We ran r2SCAN+D3(BJ) on bismuth pentafluoride (BiF5) (space group I4/m, #87) and found that its static relative permittivity is 6.9.
We ran PBE+D3(BJ) on ordered SnS1.5Se0.5 (space group P3m1, #156) (under 4 GPa) (remark: doubtful) and found that its static relative permittivity is 18.5.
We ran DFT-PBEsol on ordered SrZr0.5Ti0.5O3 (space group I4/m, #87) ([001] axis strained uniaxially by -1%) and found that its static relative permittivity is 92.1.
In experiments on unstrained SnO2 (cassiterite, P42/mnm), the static permittivity is 14 (natural mineral grains). When anatase-type tin dioxide (under biaxial strain of -3% in the (100) plane) is calculated with DFT-PBEsol, the static relative permittivity is 9.6.